DFT (r2SCAN) gives an O atom (bonded to 1 Ga and 3 Zn; to 1 Ga and 2 Zn without the defect; 3.40 Å from the defect) at an O vacancy (charge +2; the missing O was bonded to 1 In, 2 Ga and 1 Zn; nearest metals Ga at 1.9 Å, Ga at 2.0 Å, Zn at 2.1 Å, In at 2.5 Å and Zn at 3.7 Å) in amorphous InGaZnO4 of low density (5.24 g/cm³) (remark: such values missed their lab check; a learned potential made the glass; includes a lasting rearrangement of the glass) a quadrupole coupling C_Q of ¹⁷O of -1.59 MHz and a field-gradient asymmetry η of 0.43.